DFT results

Ru(0001) with a quarter monolayer of atomic oxygen adsorbed at hcp hollows in a (2×2) arrangement, surface Ru atom (bonded to H and 9 Ru, and to Ru of the adsorbate; 1.2 Å below the adsorbate-free surface's top heavy atom) beside intact adsorbed (benzene)(1,3-cyclohexadiene)ruthenium, coverage 0.99 per nm² by r2SCAN+rVV10 (remark: partly dissociated, with a bond stretched by over 18%; at best metastable, as a reacted form is lower) => Ru–H bond length 2.03 Å, shortest Ru-Ru bond distance 2.56 Å, length of the longest ruthenium–ruthenium bond 2.74 Å, bond distance r(Ru–Ru) to the adsorbate 2.88 Å